{"compound": "single Mg atom on freestanding 1H-phase MoTe2 monolayer with two Te vacancies on opposite faces at nearest sites", "method": "HSE06+rVV10 on r2SCAN+rVV10 geometries", "remark": "the same calculation in r2SCAN+rVV10 missed its lab check; may not be converged", "energy at the penetration transition state, referenced to the free atom [eV]": -1.14, "energy relative to an adatom on the pristine sheet at the transition state for passing through [eV]": -0.76}
{"compound": "one Se atom on free-standing graphene with a divacancy whose 4 rim atoms are replaced by O", "method": "rev-vdW-DF2 on r2SCAN+rVV10 geometries", "remark": "r2SCAN+rVV10 missed the one such barrier measured; bonds of the sheet break open; partly strain, at r2SCAN+rVV10's lattice constant", "ETS for permeation (relative to the free atom) [eV]": 0.58}